Calculated properties

Calculations on Rh₂Sn in Pnma with r2SCAN, from the optical spectrum yield a plasma frequency ωp of the free electrons of 2.54 eV.

Calculations on PrPd₂Ga in Pnma with r2SCAN, from the optical spectrum yield a plasma frequency ωp of the free electrons of 3.03 eV.